{"formula": "bare 4H-polytype SiC(11-20)", "case": "surface C atom (bonded to 3 Si, and to C of the adsorbate; level with the adsorbate-free surface's top heavy atom) beside intact adsorbed pyridine, coverage 0.93 per nm²", "xc": "r²SCAN+rVV10", "minimum bond distance r_min(C–Si) [Å]": 1.84, "longest C-Si bond distance [Å]": 1.91, "length of the C–C bond to the adsorbate [Å]": 1.61}